Crystal; Case; Method; Remark; Result
amorphous Si3N4 with 4.3 NH2 and 4.3 NH per nm²; "reaction C7H5O2* + H* → C6H6 + CO2* at a full inhibitor layer of benzoic acid (bound by PhCOOH + NH2* → C7H5O2* + NH3; 4.3 per nm²), 1.16 nm² cell"; r2SCAN+rVV10; "one patch of a glass that a learned potential made; the slab has a lower form"; "Bader charge of the reacting N atom at the transition state -2.25 e; Bader charge of the reacting H atom at the transition state 0.15 e"
bare Ru(0001); "reaction Ru(EtCp)(NC4H4) → Ru(EtCp)* + NC4H4* (Ru(EtCp)(NC4H4) = (ethylcyclopentadienyl)(pyrrolyl)ruthenium) at a full inhibitor layer of bis(dimethylamino)dimethylsilane (bound by SiMe2(NMe2)2 → SiC6H17N2* + ½ H2; 1.9 per nm²), 1.57 nm² cell"; r2SCAN+rVV10; the inhibitors move aside, over an unknown barrier; Bader charge of the reacting N atom at the transition state -1.10 e